| Compound | Space group | Theory | Mean atomic volume [Å³/atom] |
|---|---|---|---|
| CrEuF5 | P2_1/c | r²SCAN+U | 15.3 |
| Al2VZn | I-4m2 | r2SCAN | 14.3 |
| GeMnOSe | P4/nmm | r²SCAN+rVV10 | 21.1 |
| Ba5Pt2Zn5 | C2/m | r2SCAN | 31.2 |
| AuI6InRb2 | P1 | r²SCAN+rVV10 | 43.7 |
| K4Np3Se8Y | R-3m | r²SCAN+rVV10 | 29.9 |
| AlV6W2 | C2/m | r2SCAN | 14.1 |
| MnPRh | Pnma | r2SCAN | 13.4 |